DFT results

[scalar-relativistic PBE0] an isolated pair of neutral Sc and Sn atoms, lowest electronic state found, classical scattering by the repulsive part of the potential, by centre-of-mass energy (remark: not checked against measurements): diffusion cross section at 100 eV = 4.65 Å², diffusion cross section at 300 eV = 2.75 Å², diffusion cross section at 1000 eV = 1.43 Å², diffusion cross section at 3000 eV = 0.721 Å²
[scalar-relativistic PBE0] an isolated pair of neutral Na and S atoms, lowest electronic state found, classical scattering by the repulsive part of the potential, by centre-of-mass energy (remark: not checked against measurements): diffusion cross section at 100 eV = 2.45 Å², diffusion cross section at 300 eV = 1.36 Å², diffusion cross section at 1000 eV = 0.621 Å², diffusion cross section at 3000 eV = 0.245 Å²